Simulation summary

We ran optB88-vdW//rev-vdW-DF2 on the Al(CH3)I* fragmentation step giving AlI* + CH3* on an Mo(111) slab (remark: the same calculation in rev-vdW-DF2 missed its lab check) and found that its activation barrier from the adsorbed reactant is 0.33 eV.

When the surface reaction CCHCHCHC(C)CHC_ads → CCHC(C)CHCCHC_ads + H_ads on single-crystal Ru(10-11) is calculated with optB88-vdW//rev-vdW-DF2 (remark: the same calculation in rev-vdW-DF2 missed its lab check), the activation barrier from the adsorbed reactant is 0.95 eV.